Calculated properties

Crystal	Symmetry	System	Method	Remark	Result
otherwise H-covered InN(0001)	-	reaction C2H5* → C2H5(g) (desorption of a radical) at a surface In atom, H on three top atoms in four, a neighbouring In bears H, 1.30 nm² cell	rev-vdW-DF2//r2SCAN+rVV10	not checked against measurements	desorption energy 2.06 eV
Cu	Fm-3m, No. 225	pair of substitutional Ni and P atoms on the Cu sublattice, separated by 3.61 Å, their lattice sites by 3.57 Å, 4 host atoms adjacent to both, 108-site supercell	r²SCAN	-	magnetic moment of Ni 0.00 μB; magnetic moment of P 0.00 μB
beta-Ga2O3	C2/m, No. 12	Cl–Li defect pair (ClO–LiGa), charge 0, spin 1/2, on the Ga site with 4 O at a mean 1.84 Å and the O site with 3 Ga at a mean 1.91 Å, about C1 symmetry, nucleus: Ga with 4 O at 1.83 to 1.86 Å, 3.28 Å from the atom with the most spin	PBEsol on HSE06 geometries	-	net spin on the atom (in its Voronoi cell) -0.001 electrons
Si on Al's site near the interface of amorphous Al2O3 on amorphous SiO2	-	4.9 Å into the amorphous Al2O3 from interface 2, at a site bonded to 5 O	HSE06	one site in one model; a metastable level; includes a wider rearrangement of the stack; not converged with the cell's size; this method missed its lab check; includes rebonding	vertical level above valence band of amorphous Al2O3 (charge 0 to -1) 5.87 eV; relaxation energy after the vertical transition (charge 0 to -1) 1.49 eV; vertical level above valence band of amorphous Al2O3 (charge -1 to 0) 2.48 eV; relaxation energy after the vertical transition (charge -1 to 0) 1.90 eV; mass-weighted displacement ΔQ between the charge states (0/-1) 6.1 amu^½ Å
2H-MoTe2 (space group P63/mmc) with Os replacing 4.17% of the Mo atoms (5.4×10²⁰ cm⁻³)	-	bulk layered material, dopants in the neutral charge state, periodically repeated, pristine-host r2SCAN+rVV10 cell, C2v (mm2) point symmetry at the dopant site, without SOC	r2SCAN on r2SCAN+rVV10 geometries	not checked against measurements	shift on doping of the lowest level into which the conduction band edge splits -0.077 eV; spectral weight of the lowest level into which the conduction band edge splits 11 %; shift on doping of the second-lowest level into which the conduction band edge splits 0.012 eV; spectral weight of the second-lowest level into which the conduction band edge splits 63 %; shift on doping of the third-lowest level into which the conduction band edge splits 0.177 eV; spectral weight of the third-lowest level into which the conduction band edge splits 15 %
fluorine substituting for oxygen in amorphous InGaZnO4	-	O site, pre-defect bonds 1.89/1.89 Å to Ga and 2.20 Å to In, E_F = E_C, vs. ½F2 and ½O2	HSE06	a learned potential made the glass; not checked against measurements; one site in one model; includes a lasting rearrangement of the glass	formation energy (charge +1) -1.02 eV
3C-SiC	F-43m	Mg on Si's site, net spin 1 μB at charge -1 and 0 μB at charge -2	DD-r2SCAN	-	transition level above valence band (-1/-2) 1.42 eV; transition level below conduction band (-1/-2) 1.18 eV
Ce_Zn-doped MgZnO2 (Pmc2_1, 3.12% of Zn sites, 6.6×10^20 cm^-3)	-	ordered alloy phase, periodic dopants in the neutral charge state, undoped r2SCAN lattice vectors, spin-orbit effects omitted	LAK on r2SCAN geometries	not checked against measurements; one dopant per cell can't show mixed charge states	number of free electrons per dopant 1
gas-phase protolysis Ti(CH3)2Cp2 + HCOOH → Ti(HCOO)(CH3)2Cp + CpH	-	-	r2SCAN-D4//ωB97X-D3(BJ)	the same calculation in ωB97M-V missed its lab check on activation energies; part of the path wasn't followed, so the barrier may be higher	activation enthalpy at 298 K (from separated reactants, singlet path) 67.8 kJ/mol
C/W(211) (single adatom)	-	-	transition-state theory on r2SCAN+rVV10 with PBEsol's prefactor	this method missed its lab check on barriers; the program warned about an electronic state; the slab's magnetism may be an artefact	rate per path of hopping in the second easiest direction (25 °C) 2.7e-05 s⁻¹; rate per path of hopping in the second easiest direction (100 °C) 0.089 s⁻¹; rate per path of hopping in the second easiest direction (250 °C) 890 s⁻¹; rate per path of hopping in the second easiest direction (400 °C) 150000 s⁻¹
PtSi	Pnma, No. 62	N at a vacancy of Pt near Pt on Si's site	LAK + defect scattering theory	not checked against measurements; the crystal distorts easily, so it may depend on the cell; may depend on the cell's size	residual resistivity in the dilute limit (averaged over directions) 60.2 μΩ cm per at.%
gaseous Sn(dmae)2⁻	-	doublet, rearranged, anion of: bis(2-dimethylaminoethoxo)tin	ωB97X-D3(BJ)	the ion is at best metastable	Hirshfeld charge on the Sn atom -0.07 e; Hirshfeld spin population on the Sn atom 0.87
Si3Ge (P-4m2) with Bi on 1.56% of the Ge sites (1.9×10²⁰ cm⁻³)	-	ordered alloy, periodic array of neutral dopants, at the undoped r2SCAN lattice, no spin-orbit coupling	TASK on r2SCAN geometries	the same calculation in HSE06 missed its lab check	theoretical change in the band gap on doping (between the host-like band edges) -0.081 eV
amorphous InGaZnO_x (In/Ga/Zn molar ratio 3/1/2)	-	O atom (bonded to 1 In, 1 Ga and 2 Zn; 3.87 Å from the defect) at interstitial H (charge -1; as H on metal; nearest metals Ga at 1.7 Å, In at 1.9 Å, In at 2.3 Å, Zn at 3.2 Å and Ga at 3.5 Å)	r²SCAN	such values missed their lab check; a learned potential made the glass; usually not the lowest form at this charge	quadrupole coupling C_Q of ¹⁷O 2.09 MHz; field-gradient asymmetry η 0.63
O on Se's site beside O on Se's site in the same plane in free-standing monolayer 2H-MoSe2	-	-	HSE06	not checked against measurements	binding energy (positive if they attract) (between neutral defects) -0.07 eV
Al-substituted ZnSe (F-43m, 3.12% Al occupancy on the Zn site, 6.9×10²⁰ cm⁻³)	-	periodic dopants in the neutral charge state, lattice vectors of the r2SCAN-relaxed undoped host, spin-orbit effects omitted	HSE06 on r2SCAN geometries	not checked against measurements	dopant scattering potential for electrons (rms matrix element times cell volume, between states 0.55 Å⁻¹ apart and 1.38 eV from the band edge) 48 eV Å³